Simulation summary

With LDA, we obtain for ZrW$_2$MoSe$_3$S$_5$ [Pm] (remark: doubtful: it includes the strain energy of another functional's geometry) an energy of mixing ΔE$_{mix}$ (reference states: ZrW$_2$MoS$_8$ and ZrW$_2$MoSe$_8$, both in space group Pmm2) of 5.429 meV atom⁻¹.